DFT results

CuGeAsS in #160 | r2SCAN | calculated density: 5.04 g/cc | energy relative to the most stable decomposition products: -18 meV atom⁻¹ | E_coh per atom: 3.66 eV atom⁻¹ | DOS at EF: 0.03 per eV per atom